Calculations on Rh6B3As in P21/m with r2SCAN yield an E_f of -0.36 eV per atom.
With HSE06, we obtain for AlI6O18Rb2 in #148 a theoretical band-gap energy of 0.00 eV.